Simulation summary

Calculations on Si2H6 on Si-terminated HfSi(210) (b < c < a setting) with optB88-vdW//rev-vdW-DF2 (remark: the same calculation in rev-vdW-DF2 missed its lab check on binding energies; an adsorbate has partly split) yield a harmonic free energy of adsorption at 10 Pa (200 °C) of -0.57 eV, a harmonic free energy of adsorption at 10 Pa (300 °C) of -0.30 eV and a harmonic free energy of adsorption at 10 Pa (400 °C) of -0.03 eV.
Calculations on CHCCHCCF2 adsorbed on Al/Cu-terminated θ-CuAl2(101) with rev-vdW-DF2 (remark: this method missed its lab check on binding energies) yield a harmonic free energy of adsorption at 10 Pa (200 °C) of -1.53 eV, a harmonic free energy of adsorption at 10 Pa (300 °C) of -1.20 eV and a harmonic free energy of adsorption at 10 Pa (400 °C) of -0.88 eV.
Calculations on Al(CH3CH(CH2)CH3)2Cl/Al-terminated D0₂₃-ZrAl3(110) with optB88-vdW//rev-vdW-DF2 (remark: the same calculation in rev-vdW-DF2 missed its lab check on binding energies; some starts fell apart, so it may be short-lived) yield a harmonic free energy of adsorption at 10 Pa (200 °C) of -0.20 eV, a harmonic free energy of adsorption at 10 Pa (300 °C) of 0.10 eV and a harmonic free energy of adsorption at 10 Pa (400 °C) of 0.40 eV.
With optB88-vdW//rev-vdW-DF2, we obtain for CH3CH(CH3)NH2 on the Al/Cu-terminated η2-CuAl(001) surface, with a the longest and b the shortest cell axis (remark: the same calculation in rev-vdW-DF2 missed its lab check on binding energies) a harmonic free energy of adsorption at 10 Pa (200 °C) of -0.19 eV, a harmonic free energy of adsorption at 10 Pa (300 °C) of 0.06 eV and a harmonic free energy of adsorption at 10 Pa (400 °C) of 0.31 eV.
Calculations on HI adsorbed on Si/Ti-terminated Ti5Si3(0001) with r2SCAN+rVV10//rev-vdW-DF2 (remark: the same calculation in rev-vdW-DF2 missed its lab check on binding energies; run without spin, with rev-vdW-DF2's change with spin added; the program warned about an electronic state; some starts fell apart, so it may be short-lived) yield a harmonic free energy of adsorption at 10 Pa (200 °C) of 0.21 eV, a harmonic free energy of adsorption at 10 Pa (300 °C) of 0.43 eV and a harmonic free energy of adsorption at 10 Pa (400 °C) of 0.65 eV.
Calculations on AlH2(iPr-amd) adsorbed on Al-terminated NiAl(100) (iPr-amd: N,N'-diisopropylacetamidinate) with rev-vdW-DF2 (remark: this method missed its lab check on binding energies; some starts fell apart, so it may be short-lived) yield a harmonic free energy of adsorption at 10 Pa (200 °C) of -1.42 eV, a harmonic free energy of adsorption at 10 Pa (300 °C) of -1.08 eV and a harmonic free energy of adsorption at 10 Pa (400 °C) of -0.74 eV.
With optB88-vdW//rev-vdW-DF2, we obtain for SiCl2 on the Mo/Si-terminated (110) surface of tetragonal MoSi2 (remark: the same calculation in rev-vdW-DF2 missed its lab check on binding energies) a harmonic free energy of adsorption at 10 Pa (400 °C) of -0.62 eV.
Calculations on Al(acac)(N(CH3)2)2 on the mixed Al/Ru termination of RuAl(110) (acac: acetylacetonate) with r2SCAN+rVV10//rev-vdW-DF2 (remark: the same calculation in rev-vdW-DF2 missed its lab check on binding energies; the slab's lower magnetic state isn't used) yield a harmonic free energy of adsorption at 10 Pa (200 °C) of -1.56 eV, a harmonic free energy of adsorption at 10 Pa (300 °C) of -1.19 eV and a harmonic free energy of adsorption at 10 Pa (400 °C) of -0.81 eV.
Calculations on the HCN/Rh(100) adsorption system with rev-vdW-DF2 (remark: this method missed its lab check on binding energies) yield a harmonic free energy of adsorption at 10 Pa (200 °C) of -0.96 eV, a harmonic free energy of adsorption at 10 Pa (300 °C) of -0.70 eV and a harmonic free energy of adsorption at 10 Pa (400 °C) of -0.45 eV.
With rev-vdW-DF2, we obtain for the SiI3N(C(CH3)(NCH3))(CH3) fragment on Co–Si-terminated CoSi2 (110) (remark: this method missed its lab check on binding energies; a lower, chelated state may have been missed; some starts fell apart, so it may be short-lived) a harmonic free energy of adsorption at 10 Pa (200 °C) of 0.69 eV, a harmonic free energy of adsorption at 10 Pa (300 °C) of 1.04 eV and a harmonic free energy of adsorption at 10 Pa (400 °C) of 1.39 eV.
With optB88-vdW//rev-vdW-DF2, we obtain for the 1,3-c-C6H8 adsorbate on Pt(111) (chd: 1,3-cyclohexadiene) (remark: the same calculation in rev-vdW-DF2 missed its lab check on binding energies) a harmonic free energy of adsorption at 10 Pa (200 °C) of -0.89 eV, a harmonic free energy of adsorption at 10 Pa (300 °C) of -0.59 eV and a harmonic free energy of adsorption at 10 Pa (400 °C) of -0.30 eV.
With r2SCAN+rVV10//rev-vdW-DF2, we obtain for Al(C2H5)2Cl on the Al/Co-terminated (110) surface of CoAl (remark: the same calculation in rev-vdW-DF2 missed its lab check on binding energies; the slab's lower magnetic state isn't used) a harmonic free energy of adsorption at 10 Pa (300 °C) of -0.38 eV and a harmonic free energy of adsorption at 10 Pa (400 °C) of -0.11 eV.
With rev-vdW-DF2, we obtain for Ru(chd)(CO)3 adsorbed on Ru(10-15) (chd: 1,3-cyclohexadiene) (remark: this method missed its lab check on binding energies; some starts fell apart, so it may be short-lived) a harmonic free energy of adsorption at 10 Pa (200 °C) of -2.93 eV, a harmonic free energy of adsorption at 10 Pa (300 °C) of -2.61 eV and a harmonic free energy of adsorption at 10 Pa (400 °C) of -2.30 eV.
Calculations on SiCl3F on the Ni/Si-terminated NiSi(010) surface (b < a < c setting) with r2SCAN+rVV10//rev-vdW-DF2 (remark: the same calculation in rev-vdW-DF2 missed its lab check on binding energies) yield a harmonic free energy of adsorption at 10 Pa (200 °C) of 0.77 eV, a harmonic free energy of adsorption at 10 Pa (300 °C) of 1.01 eV and a harmonic free energy of adsorption at 10 Pa (400 °C) of 1.24 eV.
Calculations on MoOI3 adsorbed on the Si-terminated Mo5Si3(110) surface with rev-vdW-DF2 (remark: this method missed its lab check on binding energies) yield a harmonic free energy of adsorption at 10 Pa (200 °C) of -2.51 eV, a harmonic free energy of adsorption at 10 Pa (300 °C) of -2.18 eV and a harmonic free energy of adsorption at 10 Pa (400 °C) of -1.86 eV.
Calculations on SiH3CH3* on TiSi2(131) (C54 phase, Si/Ti termination, cell with a < b < c) with optB88-vdW//rev-vdW-DF2 (remark: the same calculation in rev-vdW-DF2 missed its lab check on binding energies) yield a harmonic free energy of adsorption at 10 Pa (200 °C) of 0.10 eV, a harmonic free energy of adsorption at 10 Pa (300 °C) of 0.34 eV and a harmonic free energy of adsorption at 10 Pa (400 °C) of 0.58 eV.
With r2SCAN+rVV10//rev-vdW-DF2, we obtain for Al(CH$_{3}$CH(CH$_{2}$)CH$_{3}$)2Cl/Ni$_{2}$Al$_{3}$(10-11) (Al-terminated) (remark: the same calculation in rev-vdW-DF2 missed its lab check on binding energies) a harmonic free energy of adsorption at 10 Pa (200 °C) of -0.68 eV, a harmonic free energy of adsorption at 10 Pa (300 °C) of -0.39 eV and a harmonic free energy of adsorption at 10 Pa (400 °C) of -0.10 eV.
Calculations on the CF4/Ir(100) adsorption system with r2SCAN+rVV10//rev-vdW-DF2 (remark: the same calculation in rev-vdW-DF2 missed its lab check on binding energies) yield a harmonic free energy of adsorption at 10 Pa (200 °C) of 0.80 eV, a harmonic free energy of adsorption at 10 Pa (300 °C) of 1.01 eV and a harmonic free energy of adsorption at 10 Pa (400 °C) of 1.21 eV.